BaSrBiAsO6 [R3] by GGA-PBEsol -> E_form -2.02 eV per atom
FeGa2Te4 [P-42m], -2.4% strain applied along the [001] axis by r²SCAN (remark: not the ground state) -> volume 30.4 Å³/atom
CsBiSeS [Cm] by GGA-PBEsol -> polycrystalline transverse sound velocity 1.760 km s⁻¹, Debye temperature ΘD from the average sound velocity 185.1 K, direction-averaged hole mass mh (harmonic mean) 1.321 m₀
TiSe2Br2 [C2/m], keeping the ZrSe2Br2 lattice by evGW@r2SCAN -> theoretical band gap 2.54 eV
CaMgZnAl [F-43m], P = 3 GPa by GGA-PBEsol -> theoretical band gap 0.00 eV
MgSnSSe [C2/m] by GGA-PBEsol -> E_form -0.86 eV per atom
Nb2VIr [Ama2] by PET-MAD-S 1.6 (machine-learned potential) -> Voigt–Reuss–Hill shear modulus 85.04 GPa, E_Hill 222.3 GPa, highest Γ-point phonon frequency of the simulation cell 298.9 cm⁻¹, mixing enthalpy with respect to Pm-3n Nb3Ir and Pm-3n V3Ir 48.31 meV per atom, Poisson's ratio νH in the Hill approximation 0.307, vL (polycrystal) 5.235 km s⁻¹
HfPt5 [Cmmm] by GGA-PBEsol (remark: without LO-TO splitting) -> highest optical phonon frequency at Γ 176 cm⁻¹
PtCuAl [P-3m1] by SevenNet-0 (machine-learned potential) -> E_form -0.66 eV per atom
Mo2SnS6 [P-3m1], keeping the Hf2SnS6 lattice by GGA-PBEsol -> magnetic moment 0.00 μ_B/atom
NaBaAgSnSe4 [I-4] by HSE -> theoretical band gap 1.70 eV
ErHAt2 [P63/mmc] by HSE06+D3(BJ) -> magnetic moment 0.75 μ_B/atom
Sn6SSeTe4 [P3m1], keeping the Ge6SSeTe4 lattice by vdW-DF-cx (remark: doubtful) -> mean density of states in a window of roughly ±0.4 eV centred on EF 0.170 states/eV per atom
LiCuO [I4/mmm] by GGA-PBEsol -> lowest ω_opt(Γ) (< 0 if imaginary) 95.52 cm⁻¹, average κL at 300 K 7.106 W/m·K, lattice contribution to the thermal conductivity normal to the c axis at 300 K 7.622 W/m·K, lattice thermal conductivity in the c direction at 300 K 6.076 W/m·K, κl,avg (300 K, no isotope scattering) 7.207 W/m·K
TaNb2Ga [P4/mmm] by GGA-PBEsol -> bulk modulus B0 186 GPa
monoclinic BaCO3 by HSE -> theoretical band gap 6.30 eV
LaLu2Y3Bi6 [C2/m] by HSE -> mean density of states in a window of roughly ±0.4 eV centred on EF 0.105 states/eV per atom, mixing enthalpy with respect to R-3m LaYBi2 and R-3m LuYBi2 9.476 meV per atom
V2Os3 [I4/mmm] by GGA-PBEsol -> bulk modulus B0 306 GPa
CuAlGaO4 [Imma] by r²SCAN (remark: doubtful: the cells may differ in a second way, such as a distortion that only some of them made, so their differences needn't come from the stated change) -> mean density of states in a window of roughly ±0.4 eV centred on EF 0.144 states/eV per atom, highest Γ-point phonon frequency of the simulation cell 724.5 cm⁻¹
Ge3Te4 [R-3m] by r2SCAN+rVV10 (remark: doubtful) -> mean density of states in a window of roughly ±0.2 eV centred on EF 0.481 states/eV per atom
RbHgAuS2 [Cmme] by r2SCAN+SOC -> theoretical band gap 1.67 eV
CdRhNiIn [F-43m] by GGA-PBEsol (remark: without LO-TO splitting) -> highest optical phonon frequency at Γ 194 cm⁻¹
BeZn3S4 [P-43m] by AM05+U -> direction-averaged hole mass mh (harmonic mean) 0.472 m₀
SiBiSe3 [P-31m] by DFT-LDA -> volume 25.8 Å³/atom